We ran DFT (r2SCAN) on tetragonal ZrFe$_{4}$P$_{2}$ (P4$_{2}$/mnm) and found that its phonon cutoff frequency is 432 cm⁻¹, its first moment of the normalized phonon density of states is 228 cm⁻¹, its Debye temperature from the mean phonon frequency is 437 K, its widest gap in the phonon density of states is 12 cm⁻¹, its zero-point energy correction is 42.4 meV atom⁻¹ and its c$_{v}$ at 298 K is 0.414 J g⁻¹ K⁻¹. When orthorhombic HgCdTe$_{2}$ (Pmn2$_{1}$) is calculated with r2SCAN+rVV10 and r2SCAN, the average electronic permittivity ε$_{el}$ is 10.09. We ran r2SCAN+rVV10 on monoclinic CsKSiSeS$_{2}$ (C2/m) (T = 300 K) and found that its κ$_{L}$ along a in a single 100 nm grain is 0.56 W/(m K), its κ$_{L}$ along b in a single 100 nm grain is 0.70 W/(m K) and its lattice contribution to the thermal conductivity along c within one grain of size 100 nm is 0.59 W/(m K). We ran r2SCAN + SOC on conduction electrons in cubic PbSe$_{2}$ (Pa-3) (remark: The undoped crystal's own electrons and holes change the coefficient by 10 μV/K or more up to 10¹⁹ per cm³ at 600 K and up to 10²⁰ at 900 K, and the second set's often at heavier doping and lower temperature too. Those values, of which some even have their sign reversed, hang on the gap, and on giving electrons and holes the same relaxation time. r2SCAN usually makes a gap too narrow. HSE06 gives these bands a gap of 0.32 eV) and found that its absolute Seebeck coefficient S(T = 900 K) at doping level N = 1e+18 cm⁻³ is 119 uV/K, its absolute Seebeck coefficient S(T = 900 K) at doping level N = 1e+19 cm⁻³ is 68 uV/K, its absolute Seebeck coefficient S(T = 900 K) at doping level N = 1e+20 cm⁻³ is -231 uV/K and its absolute Seebeck coefficient S(T = 900 K) at doping level N = 1e+21 cm⁻³ is -161 uV/K. When conduction electrons in monoclinic Zn$_{2}$VO$_{3}$(PO$_{4}$) (Cm) is calculated with HSE06 + SOC (remark: The electrons are so heavy that they may hop rather than move in bands, which the calculation assumes), the (PF/τ)_max (300 K) is 8.6 ×10¹⁰ W/(m K² s), the (PF/τ)_max (600 K) is 15 ×10¹⁰ W/(m K² s) and the (PF/τ)_max (900 K) is 16 ×10¹⁰ W/(m K² s). We ran DFT (r2SCAN) on orthorhombic SrZnO$_{2}$ (Pnma) and found that its average phonon frequency of the Sr atoms is 146 cm⁻¹, its average phonon frequency of the Zn atoms is 192 cm⁻¹ and its average phonon frequency of the O atoms is 369 cm⁻¹. We ran DFT (r2SCAN) on monoclinic LaScGe$_{2}$O$_{7}$ (C2) (T = 600 K) and found that its lattice contribution to the thermal conductivity parallel to a is 2.2 W/(m K), its κ$_{L}$ along b is 1.6 W/(m K) and its κ$_{L}$ along c is 2.2 W/(m K). We ran DFT (r2SCAN) on hexagonal V$_{4}$MoS$_{8}$ (P6$_{3}$/mmc) and found that its phonon free energy at 50 K is 52 meV atom⁻¹, its phonon free energy at 100 K is 51 meV atom⁻¹, its phonon free energy at 200 K is 42 meV atom⁻¹, its phonon free energy at 298 K is 24 meV atom⁻¹, its phonon free energy at 600 K is -71 meV atom⁻¹ and its phonon free energy at 1000 K is -253 meV atom⁻¹. When Zr2TlC (P63/mmc) is calculated with r2SCAN + SOC (remark: The undoped crystal's own electrons and holes change the coefficient by 10 μV/K or more up to 10²¹ per cm³ at 300 K, up to 10²¹ at 600 K and up to 10²¹ at 900 K, and the second set's often at heavier doping and lower temperature too. Those values hang on the overlap, and on giving electrons and holes the same relaxation time. r2SCAN can close a real gap. HSE06 gives these bands no gap), the intrinsic Seebeck coefficient at 300 K is 10 uV/K, the intrinsic Seebeck coefficient at 600 K is 16 uV/K and the intrinsic Seebeck coefficient at 900 K is 20 uV/K. When trigonal LaHfSbO$_{6}$ (P312) (T = 600 K) is calculated with DFT (r2SCAN), the lattice contribution to the thermal conductivity is 3.1 W/(m K), the monoisotopic lattice thermal conductivity is 3.1 W/(m K), the lattice thermal conductivity at a grain size of 100 nm is 2.5 W/(m K), the thermal diffusivity of the lattice is 1.1 mm²/s, the volumetric heat capacity at constant volume is 2.67 MJ/(m³ K) and the heat-capacity-weighted anharmonic linewidth (% of frequency) is 3.0. We ran r2SCAN+rVV10 on cubic Pr$_{3}$Au$_{3}$Bi$_{4}$ (I-43d) (T = 600 K) and found that its size of cubic forces relative to harmonic forces in per cent for classical thermal motion is 28, its percentage contribution of four-phonon processes to the scattering of heat-carrying phonons is 8 and its wave-like tunneling share of κ$_{L}$ in percent is 18. When orthorhombic Ba$_{2}$Lu$_{2}$O$_{5}$ (Ima2) is calculated with DFT (r2SCAN), the distance to the convex hull is 36 meV atom⁻¹, the E$_{coh}$ is 6.36 eV per atom and the D$_{calc}$ is 7.31 g/cm3.